Computed values

1. monoclinic HfO2 in P21/c, Be on Hf's site, charge -1, spin 1/2, about C1 symmetry, nucleus: Hf with 7 O at 2.03 to 2.24 Å, 2.24 Å from the atom with the most spin: PBEsol on HSE06 geometries (remark: this charge is never the stable one; the isotropic part lacks core polarization) A$_{iso}$(¹⁷⁷Hf) -9.19 MHz, ¹⁷⁷Hf anisotropic hyperfine parameter b (A∥ = a + 2b) -0.47 MHz